Simulation summary

Crystal  Symmetry  Method  Shear modulus [GPa]  Young's modulus [GPa]
LiMgIrSn  F-43m  r2SCAN  50  130
Nb2WSi2  P4/mbm  r2SCAN  134  336